| Formula | Symmetry | System | Theory | Remark | Result | experimental value |
|---|---|---|---|---|---|---|
| Na1 Pd3 | I4/mmm | (100) facet, 5.9-Å-thick slab | PBEsol | - | average nearest-neighbour interatomic distance 2.684 Å; slab thickness between the outermost nuclei 5.033 Å; minimum interatomic distance 2.574 Å | - |
| corundum-type Ti2O3 | R-3c | - | PBEsol | - | enthalpy of formation -3.02 eV per atom | formation enthalpy -1520.9 kJ/mol (β, 298 K) |
| P2 Pd3 S8 | P-3m1 | Sn_P center, site fraction 1/4 | r2SCAN+D3(BJ) | doubtful | substitution energy 1.32 eV | - |
| Ba1 Ga2 | P4/nmm | Sn_Ga center (site 2 of 2), site fraction 1/16 | PBEsol | - | substitution energy -0.22 eV | - |